Simulation summary

Calculations on NbHS₂ in P6₃/mmc, No. 194 with HSE06 yield a calculated band gap Eg of 2.44 eV.

Calculations on TaAs₂S₂ in R3m, No. 160 with r2SCAN+D3 yield a calculated band gap Eg of 0.00 eV.

Calculations on Rb₂W₄O₁₃ in P2₁/c, No. 14 with HSE06 yield a calculated band gap Eg of 3.46 eV.

With HSE06, we obtain for LuYCl₃ in C2/m, No. 12 a calculated band gap Eg of 1.31 eV.

With HSE06+D3, we obtain for CaMg₂As₂ in P3̄m1, No. 164 a calculated band gap Eg of 1.81 eV.

Calculations on HfSiTe₄ in P2₁/m, No. 11 with HSE06 yield a calculated band gap Eg of 0.00 eV.

Calculations on ordered InSe₀.₅S₀.₅ in R3m, No. 160 with HSE06 yield a calculated band gap Eg of 1.27 eV.

With PBEsol, we obtain for HfBi in P4/nmm a calculated band gap Eg of 0.00 eV.